Computed values

francisite-type BiCu3O8Se2Br by r2SCAN+rVV10 shifted to the HSE06 gap → direct absorption edge (α = 1 μm⁻¹) 3.21 eV, theoretical absorption threshold measured from the band-gap energy 0.28 eV, direct absorption edge (α = 10 μm⁻¹) 3.30 eV, α_dir(589 nm) 0.00 per μm, ideal solar cell efficiency η (thickness L = 0.5 μm, direct absorption) 2.6 %
triclinic C15H15F3N2O2S (No. 2) by r2SCAN+rVV10 shifted to the HSE06 gap → direct absorption edge (α = 1 μm⁻¹) 3.85 eV, theoretical absorption threshold measured from the band-gap energy 0.08 eV, direct absorption edge (α = 10 μm⁻¹) 3.86 eV, α_dir(589 nm) 0.00 per μm, ideal solar cell efficiency η (thickness L = 0.5 μm, direct absorption) 0.2 %
orthorhombic NdRbF4 (No. 62) by r2SCAN shifted to the HSE06 gap (remark: 4f levels left out) → direct absorption edge (α = 1 μm⁻¹) 9.29 eV, theoretical absorption threshold measured from the band-gap energy 0.15 eV, direct absorption edge (α = 10 μm⁻¹) 9.96 eV, α_dir(589 nm) 0.00 per μm, ideal solar cell efficiency η (thickness L = 0.5 μm, direct absorption) 0.0 %
tetragonal Pb2Cs3F7 (No. 139) by r2SCAN shifted to the HSE06 gap + spin-orbit coupling → direct absorption edge (α = 1 μm⁻¹) 3.30 eV, theoretical absorption threshold measured from the band-gap energy 0.00 eV, direct absorption edge (α = 10 μm⁻¹) 4.65 eV, α_dir(589 nm) 0.00 per μm, ideal solar cell efficiency η (thickness L = 0.5 μm, direct absorption) 2.2 %
monoclinic GaHgCl3 (No. 4) by r2SCAN+rVV10 shifted to the HSE06 gap → direct absorption edge (α = 1 μm⁻¹) 3.73 eV, theoretical absorption threshold measured from the band-gap energy 0.02 eV, direct absorption edge (α = 10 μm⁻¹) 4.09 eV, α_dir(589 nm) 0.00 per μm, ideal solar cell efficiency η (thickness L = 0.5 μm, direct absorption) 0.4 %
Cs3RhBr6 (C2/m) by r2SCAN+rVV10 shifted to the HSE06 gap → direct absorption edge (α = 1 μm⁻¹) 3.30 eV, theoretical absorption threshold measured from the band-gap energy 0.14 eV, direct absorption edge (α = 10 μm⁻¹) 4.09 eV, α_dir(589 nm) 0.00 per μm, ideal solar cell efficiency η (thickness L = 0.5 μm, direct absorption) 1.9 %
trigonal TbGdRb2S4 (No. 164) by r2SCAN+rVV10 shifted to the HSE06 gap (remark: 4f levels left out) → direct absorption edge (α = 1 μm⁻¹) 3.70 eV, theoretical absorption threshold measured from the band-gap energy 0.45 eV, direct absorption edge (α = 10 μm⁻¹) 3.86 eV, α_dir(589 nm) 0.00 per μm, ideal solar cell efficiency η (thickness L = 0.5 μm, direct absorption) 0.9 %
monoclinic CaSr5Br12 (No. 12) by r2SCAN+rVV10 shifted to the HSE06 gap → direct absorption edge (α = 1 μm⁻¹) 5.67 eV, theoretical absorption threshold measured from the band-gap energy 0.15 eV, direct absorption edge (α = 10 μm⁻¹) 6.40 eV, α_dir(589 nm) 0.00 per μm, ideal solar cell efficiency η (thickness L = 0.5 μm, direct absorption) 0.0 %